At the r²SCAN level, cubic Laves phase lanthanum dialuminide shows a mean energy of a set of vacancies of 1.43 eV.
According to r2SCAN+rVV10, MgHg10TcSe4S8 (space group P1) has a computed band gap of 0.00 eV.
According to r²SCAN, a (0 0 1) slab of MgNiPt5Au3 (space group #12) (slab: large) has an adsorption energy of H2O by r2SCAN of -0.25 eV.
At the r²SCAN level, a (1 1 0) slab of Pd5Sb3 (space group #15) shows a work function of 4.70 eV.
According to r2SCAN+rVV10, Pb6Y2HfSn2Te13 (space group P-1) has a bulk modulus of 33 GPa.
According to derived from HSE06, and from the study of self-trapping (r2SCAN, with the carrier's self-interaction removed), ordered Rb0.5Li0.5O (space group #12) has a computed band gap less the depth of the self-trapped hole's level of 2.03 eV.
According to HSE06, Ca2TaVO6 (space group #14) has a largest atomic moment of 1.52 μB, a magnetisation of 0.00 T and a lead of parallel spins over the best other order of -5 meV per magnetic atom.
According to r²SCAN, ordered Hf0.5Zr0.5O2 (space group #65) has a bulk modulus of 220 GPa.
According to r²SCAN, Ta8C7 (space group #225) has a net magnetic moment of 0.00 μB/atom.
At the G0W0 from r2SCAN level, Tm2ZrS5 (space group #62) (against: TiO2) (remark: 4f levels left out) shows a computed band gap by G0W0 of 2.38 eV.
According to r2SCAN+D4, Li2H4TeO6 (space group P1) has a density of 3.73 g/cm³ and an energy above competing phases of 18 meV/atom.
At the PBEsol level, Ta2OsB2 (space group Pmmn) shows a formation energy of -0.59 eV/atom.
At the r²SCAN level, a (01-14) slab of ordered LiBa0.75Sr0.25P (space group #164) shows a surface energy of 0.67 J/m2.
According to PET-MAD corrected by r2SCAN+U, by classical dynamics, LaScO3 (space group R-3c) (element: O, temperature: 1200, vacancies: 2) has a log10 of O's tracer diffusion coefficient (or its upper limit) at 1200 K with 2% of its sites empty, in dynamics under a potential corrected by DFT of -6.59 cm²/s, a log ionic conductivity of O (or its upper limit) at 1200 K with 2% of its sites empty of -0.74 log₁₀ of S/cm and an activation energy of O's diffusion with 2% of its sites empty, in dynamics under a potential corrected by DFT of 0.57 eV.
According to r²SCAN, NaSrPd4Si4 (space group #65) has a density of 6.05 g/cm³, an energy above competing phases of 32 meV/atom, a cohesive energy of 4.41 eV/atom and a states at Fermi level of 0.49 per eV per atom.
According to r²SCAN, In2P3N7 (space group #5) has a net magnetic moment of 0.00 μB/atom.
According to r²SCAN, BeSc2SiO6 (space group #14) has a formation energy of -3.25 eV/atom.
At the r²SCAN level, Ni24OsSi7 (space group #221) shows a net magnetic moment of 0.00 μB/atom.
According to r²SCAN, Sc4InN3 (space group #194) has a density of 4.93 g/cm³, an energy above competing phases of -1 meV/atom, a cohesive energy of 5.89 eV/atom and a states at Fermi level of 0.24 per eV per atom.
At the r2SCAN+rVV10 level, the (110) surface of CuHgTeI (space group Pmma) shows a surface energy of 0.34 J/m2.
At the r²SCAN level, InSn4Te2 (space group R-3m) (no spin) shows a volume of 35.6 Å³/atom.
At the the study of doping limits (r2SCAN+rVV10, against HSE06's band edges) level, KLa2AgTe4 (space group #14) shows a p-type doping limit above the valence-band top of 0.80 eV, a n-type doping limit below the conduction-band bottom of 0.65 eV and a lower doping limit of 0.65 eV.
According to r²SCAN, ThSiC2 (space group #14) has a volume of 14.6 Å³/atom.
At the HSE06 level, CaGaSnN3 (space group #9) shows a computed least direct gap of 2.57 eV, a computed band gap with spin-orbit coupling of 2.57 eV, a density of 5.17 g/cm³ and an energy above competing phases of 22 meV/atom.
At the r2SCAN+U level, the neutral point defect Vac_{O} in MgCo3Al8O16 (space group #115) (O-rich) shows a formation energy of 6.66 eV.
According to LDA, an isolated Cu solute atom in ScZrW2MoC5 (space group #6) has a heat of solution of Cu of 2.86 eV, a heat of solution of Cu at saturation of 2.86 eV, a change of volume by one atom of Cu of 8.7 Å³ and an excess of the heat at saturation over that from the element of 0.00 eV.
At the r2SCAN+rVV10 level, a (1 1 0) slab of Mg2Sn7Te10 (space group #123) (remark: perhaps lowered by a distortion) shows a surface energy of 0.32 J/m2.
According to r²SCAN, La23PdO24(O2)12 (space group #6) (remark: the magnetic order is undecided) has a largest atomic moment of 0.28 μB, a magnetisation of 0.01 T and a lead of parallel spins over the best other order of 0.0 meV per magnetic atom.
According to r²SCAN, Ir2TiAl (space group P4/mmm) has a density of 13.36 g/cm³, an energy above competing phases of 79 meV/atom, a cohesive energy of 6.63 eV/atom and a states at Fermi level of 0.33 per eV per atom.
At the r²SCAN level, LuHfF7 (space group #14) shows a shear modulus of 39 GPa and a Young's modulus of 94 GPa.
According to r2SCAN+U+rVV10, CuSiO3 (space group P-62m) has a formation energy of -2.12 eV/atom.
According to r2SCAN+U, β-bismuth iron oxide has a net magnetic moment of 0.00 μB/atom. Experiment gives BiFeO3 (perovskite) a saturation moment per atom of 0.01 μB (in a saturating field, 5 K, weak ferromagnetism of canted antiferromagnet, epitaxial film, SQUID magnetometry).